## TiAgAl2 (space group P4mm), (110) surface, t_film = 4.2 Å
PBEsol+DMFT results
largest lasting moment of a d shell in the paramagnet: 0.766 μB
largest instantaneous moment of a d shell: 1.798 μB
mass enhancement of the quasiparticles: 1.798

## ZrGa2Al3 (space group C2/c)
DFT (PBEsol) results
lowest optical phonon at the zone centre (negative if imaginary): 56.43 cm⁻¹